First-principles data

Crystal, Symmetry, Case, Method, Remark, Result
full-Heusler NbFe2Al, Fm-3m, -, PBE, -, average volume per atom 13.0 Å^3/atom
Pb-Sn compound PbSn, "R-3m, no. 166", "(10-10) biaxial strain, ε = +3%", PBE, without LO-TO splitting, maximum zone-center phonon frequency (no LO-TO splitting) 62 cm^-1